Calculated properties

compound	space group	system	functional	result
Al2FeMn2Ti2V	P-4m2, #115	-	PBEsol+DMFT	maximum dynamically screened moment of a d shell in the paramagnetic state 2.220 μ_B; maximum equal-time d-shell moment 2.780 μ_B
HfMoO8TiZr	P222, #16	uniaxial [010] strain of +1.6%	DFT (r2SCAN)	cell volume per atom 10.7 Å3/atom
GeO2Sr2Te2	C2/m, #12	external pressure of 3 GPa	DFT-PBEsol	cell volume per atom 21.4 Å3/atom
Pb2Se4SnZn	Pm, #6	-	PET-OMat-S (machine-learned potential)	ΔHf -0.44 eV atom⁻¹